Simulation summary

Within HSE06 ΔSCF on r2SCAN+rVV10 geometries, a surface Hf atom (bonded to 6 O, and to C of the adsorbate; 1.5 Å below the adsorbate-free surface's top heavy atom; one of 2 alike) beside intact adsorbed MgCp2 on hydroxylated monoclinic HfO2(-111), with 2.3 terminal OH and 2.3 bridging OH per nm² (coverage 0.76 per nm²) (remark: its lab check passed, but had no case like this; partly dissociated, with a bond stretched by over 18%; its calibration, in a metal, may not carry over; less sure for a transition metal in a compound) is found to have a Hf 4f7/2 binding energy (referenced to the vacuum level of the adsorbate-free surface, calibrated to one measured line) of 21.32 eV.
gaseous ZrOCl (name: chlorooxozirconium) was studied in B2GP-PLYP-D3(BJ)//ωB97X-D3(BJ) (remark: not checked against measurements), where its first vertical ionization energy equals 7.18 eV, its adiabatic IP equals 7.16 eV, its electron affinity (vertical) equals 1.45 eV, its adiabatic electron affinity equals 1.46 eV and its anion vertical detachment energy equals 1.49 eV.